First-principles data

Within rev-vdW-DF2, an ordered monolayer of the amine C4H11N (R-NH2 → RNH2*, R = butyl) on clean Au(111) (5.49 molecules per square nanometre, with 2 in the computational cell) (remark: not checked against measurements; without the herringbone reconstruction) is found to have a bare-substrate work function of 5.48 eV.